Calculated properties

| Compound | Symmetry | System | Functional | Remark | Result |
|---|---|---|---|---|---|
| Cl-terminated Si(100)-(2×1) (one Cl per dimer atom) | - | one impact of a neutral 25 eV Ne atom, normal-incidence trajectory, lateral offset 1.91 Å from Si (1.2 Å below top) and 0.14 Å from Si (2.5 Å below top), T = 0 K, depths from the top host atom (positive into the slab) | r2SCAN molecular dynamics | one trajectory, not a mean | E_kin of the projectile at 351.2 fs 0.20 eV |
| near-interface Si vacancy, SiO2 on the polar faces of 4H SiC, model no. 4 | - | in 4H-SiC, 1.3 Å from C-face SiO2/4H-SiC(000-1) interface 2, site coordinated by 4 C | HSE06 | one site in one model; shallow levels aren't counted; the defect moves or rebonds away from this site; includes a wider rearrangement of the stack | lowest-formation-energy charge state with the Fermi level at the valence band edge of 4H-SiC 2 e; q at EF = E_CBM (4H-SiC) -1 e |
| 6-coordinate surface site on α-AlF3(01-12) | - | ligand transfer F* + AlCl(CH3)2 → CH3* + AlFCl(CH3), which hands CH3 to a top Al atom (originally bonded to 6 F; already with 2 CH3 in place of as many F), 1.92 nm² supercell | HSE06-D3(BJ)//r2SCAN+rVV10 | r2SCAN+rVV10 missed its lab check on barriers; a higher saddle may lie on the way; a lower path may exist; other bonds change too; the barrier may be largely the molecule's release from another site | energy barrier from the adsorbed state 1.23 eV; transition state energy with respect to the separated reactants -0.81 eV; barrier for the reverse step, starting from an intermediate 0.74 eV; Ea,overall (largest rise from any state to a later one, incl. desorption) 2.76 eV |
| amorphous Ga-Zn mixed oxide with a molar Ga-to-Zn ratio of 2:1 | - | O atom (bonded to 2 Ga and 2 Zn at 1.88 to 2.16 Å), pristine structure from quench run 5 | r2SCAN | such values missed their lab check; a learned potential made the glass | electric quadrupole coupling constant C_Q of the O-17 nucleus 3.63 MHz; quadrupolar asymmetry 0.83 |
| amorphous Ga-Zn mixed oxide with a molar Ga-to-Zn ratio of 1:2 | - | O atom (bonded to 2 Ga and 1 Zn; 3.28 Å from the defect) at interstitial H (charge -1; as a hydroxyl; nearest metals Ga at 2.3 Å, Zn at 2.4 Å, Zn at 2.6 Å, Zn at 2.7 Å and Zn at 3.0 Å) | HSE06 on r2SCAN geometries | such values missed their lab check; a learned potential made the glass; metals trap two of the electrons, and in HSE06 such forms are almost never as stable as charge +1; includes a lasting rearrangement of the glass | electric quadrupole coupling constant C_Q of the O-17 nucleus 4.82 MHz |
| 4H-SiC | #186 | aluminum incorporated on the carbon sublattice (Al_C), quasi-cubic C site, spin moment 1 μB in charge state +4 and 2 μB in charge state +3 | r2SCAN | it has rearranged away from the named sites; the spin is unsure; a lower electronic state was found; one vibration describes it poorly; one charge would lose its carrier to a band; from an extrapolated curve; such barriers missed their lab check, and real ones can be far lower | Marcus electron-capture barrier, q = +4 0.97 eV; Marcus-theory energy barrier to hole capture, initial charge +3 0.24 eV |
| RhCl adsorbed on O-precovered Rh(211) with 15.0 O atoms per nm² | - | supercell area of 1.07 nm² | RPBE//rev-vdW-DF2 | the same calculation in rev-vdW-DF2 missed its lab check on clean surfaces; the surface itself rearranges; the layer rearranges into a higher form than its reference, and a lower one may exist; the search may have missed a lower arrangement of the layer | formation energy (reference species: Rh(s), HCl(g), H2(g)) 0.69 eV; shift in adsorption energy vs. the clean surface (positive if weaker) 1.45 eV |
| clean Si0.5Ge0.5(100) with the p(2×2) buckled-dimer reconstruction | - | one impact of a neutral 35 eV Ar atom, normal incidence, impact line 0.80 Å from a top Ge atom and 1.81 Å from another Ge atom 1.5 Å below the top, slab at 0 K | RPBE on r2SCAN geometries | not checked against measurements; not converged with the k-mesh; one trajectory, not a mean | net energy change of the relaxed slab plus any departed species at rest, relative to the pristine slab and the free projectile 3.23 eV |
| δ-phase ZnCl2(100) | - | top Zn atom (originally bonded to 4 Cl) carrying 2 tfac (the surface has 2 Cl fewer; tfac = trifluoroacetylacetonate), 1.82 nm² supercell | r2SCAN+rVV10 | a state may be metastable | Bader net atomic charge (NAC) of Zn 1.36 e; Σq_Bader over the ligands -1.41 e; displacement of the Zn atom toward the vacuum 0.58 Å; shortest bond length between the Zn atom and the surface 2.33 Å; CN of Zn to the surface (remaining bonds, excluding ligands) 2 |
| ordered Hf0.5Zr0.5O2 | #7 | oxygen–zirconium divacancy (V_O–V_Zr), 2Hf+2Zr-coordinated O site (mean 2.19 Å), net spin polarization 0 μB in the +2 charge state and 1 μB in the +1 charge state, +1 state taken in its metastable configuration | DD-r2SCAN | - | offset ΔQ of the potential energy curve minima for charge states +2 and +1 6.49 amu^½ Å; max. atomic displacement, +2/+1 1.06 Å |
| the reaction SiH(CH3)3* → Si(CH3)3* + H* on Mo(110) precovered with 8.0 Cl per nm² | - | 1.12 nm² cell | RPBE//rev-vdW-DF2 | the layer rearranges into a higher form than its reference, and a lower one may exist; the reactant is unbound in this method, so this means little | activation energy (Ea) relative to the adsorbed reactant state 1.65 eV |
| alpha-Al2O3 | R-3c | Zn on Al's site next to Zr on Al's site, charge +1, spin 1/2, about C1 symmetry, nucleus: O with 4 Al at 1.88 to 2.04 Å, 2.42 Å from the atom with the most spin | HSE06 | - | p-projected spin magnetization within the atom's PAW sphere 0.167 electrons |
| (10-10) face of GaN whose topmost Ga atoms each carry one NH2 and whose topmost N atoms each carry one H | - | band of the N-H stretch of weakly hydrogen-bonded NH bonded to three Ga (one mode per cell) at the reacting site before the step N-H* + HfCl4 → N-HfCl3* + HCl, 1.0 nm² surface cell | rev-vdW-DF2 | not checked against measurements | integrated IR absorption intensity per cell, polarised along the surface normal 9.6 km/mol |
| ordered GeSe0.75S0.25 | #2 | hydrogen incorporated on the selenium sublattice (H_Se), ordered alloy, Wyckoff position 2i, coordinated by 3 Ge at an average distance of 2.57 Å | HSE06 | this method missed its lab check | upper limit of the stable charge-state range 1 e; lowest value of q among the stable charge states -1 e |
| (0001) face of bare rhenium | - | ordered monolayer of the thiol C6H6S (R-SH → RS* + ½ H2, R = phenyl), surface density 3.81 molecules per nm², 2 in each cell | rev-vdW-DF2 | this kind of calculation missed its lab check; a ring has leant over, and binds through its carbons | coating thickness t (highest atom of the surface before coating to highest atom of the monolayer, H ignored) 4.7 Å |
| reaction Ir(MeCp)(cod)* → Ir(cyclo[C(CH2)CHCHCHCH])(cod)* + H* on Ir(111) precovered with 3.7 NH per nm² | - | 1.61 nm² cell, cod: 1,5-cyclooctadiene | harmonic transition-state theory on rev-vdW-DF2 | this method missed its lab check on clean surfaces' barriers; the layer has a lower arrangement that the search missed; the search may have missed a lower arrangement of the layer; may be too fast, as any rise to the separated fragments isn't counted | log₁₀ of the forward rate constant kf (s⁻¹) at 200 °C 0.9; log₁₀ of the forward rate constant kf (s⁻¹) at 300 °C 2.9; log₁₀ of the forward rate constant kf (s⁻¹) at 400 °C 4.4 |